At the r2SCAN+rVV10 shifted to the HSE06 gap level, Li2Sn(OH)6·2H2O (P21/c, no. 14) shows a refractive index n for 589 nm light polarised almost normal to the a–b plane of 1.58, a refractive index along the b axis at 589 nm of 1.59 and a refractive index for 589 nm light polarised at an angle of 9° to the a-axis of 1.59. At the r2SCAN+rVV10 level, C17H12FN3OS2 (P-1, no. 2) shows a 2p orbital population per N atom (occupied states) of 3.4, a N 2p-band center vs. VBM (occupied states) of -4.71 eV, a 3p orbital population per S atom (occupied states) of 3.9, a S 3p-band center vs. VBM (occupied states) of -3.06 eV, a 2p orbital population per F atom (occupied states) of 5.3 and a F 2p-band center vs. VBM (occupied states) of -6.01 eV. According to r2SCAN, BiPbPd2 (Cm, no. 8) has an ε2 at 3 eV excluding the intraband (Drude) term of 13 and an ε2 at 5 eV excluding the intraband (Drude) term of 7.2. According to r2SCAN+rVV10 shifted to the HSE06 gap, CsKPdBr4 (Pmmm) has a theoretical absorption onset energy minus bandgap of 0.94 eV, a direct absorption edge (α = 10 μm⁻¹) of 3.84 eV, an α_dir(589 nm) of 0.00 per μm and a limiting efficiency of a 0.5-micrometre-thick solar cell based on the direct absorption spectrum of 1.4 %. According to r2SCAN+rVV10, Sn2ScKBr8 (P2/m, no. 10) has a 4p orbital population per Br atom (occupied states) of 5.4 and a Br 4p-band center vs. VBM (occupied states) of -2.23 eV. According to r2SCAN, Al2PdCa (Cmcm, no. 63) has an ε′(633 nm) of -2.9 and an ε2 at 633 nm of 12. At the r2SCAN+rVV10 level, Mg2Tl3Br7 (Cmmm, no. 65) shows a theoretical direct gap Eg,dir with spin-orbit coupling included of 3.21 eV. At the r2SCAN level, VCo6Ga (P4/mmm) shows a Ga NQCC (absolute value) of 1.96 MHz and a highest Ga NQR frequency of 0.980 MHz.